C bound to a monovacancy in cubic vanadium (space group Im-3m) (C coordinated by 6 V, vacancy formation energy included, C from CH<sub>4</sub> releasing H<sub>2</sub>) was studied in PBEsol on rescaled r²SCAN geometries (remark: not checked against measurements; run without spin, though r2SCAN would give the crystal moments), where its solution energy (without zero-point energy) equals 2.44 eV and its solution energy (with zero-point energy from r2SCAN) equals 1.90 eV. Within RPBE-D3//r²SCAN+rVV10, SiMe3Cl adsorbed on bare β-Ga2O3(010) (coverage 0.73 per nm², intact) (remark: not checked against measurements; the surface is metastable, as it has a lower form; at best metastable, as a reacted form is lower in r2SCAN+rVV10) is found to have an adsorption energy (negative if bound) of -0.82 eV. Within LAK ΔSCF on r²SCAN geometries, an In atom (neighbours O at 2.00, 2.09, 2.15, 2.17 and 2.20 Å; nearest metal Ga at 2.82 Å) in In-Ga-Zn oxide (amorphous, 3:2:1 metal atomic ratio) (pristine, quenched model 1) (remark: not checked against measurements; a learned potential made the glass) is found to have a core-level In 3d binding-energy shift (relative to its element's mean in the defect-free film) of 0.09 eV. Within rev-vdW-DF2//r²SCAN+rVV10, the etch step (*O)2SiF2 + MeOH(g) → (*O)SiF2(OCH3) + *OH (MeOH breaking the Si-O back bond; once the site has reacted with 1 HF) on SiO<sub>2</sub>(101) surface in the α-cristobalite phase with a silanol number of 4.9 OH/nm² (single silanols) (simulation cell of 1.63 nm²) (remark: r2SCAN+rVV10 missed its lab check on barriers; a higher saddle may lie on the way) is found to have an activation barrier (from the adsorbed state) of 1.20 eV, a transition-state energy (relative to the separated reactants) of 0.44 eV and a reverse barrier of 0.47 eV.